Calculated properties

According to DFT-LDA, CuAu-ordered GaAlN2 (P-4m2, #115) (at 4 GPa) has a theoretical band gap of 3.16 eV.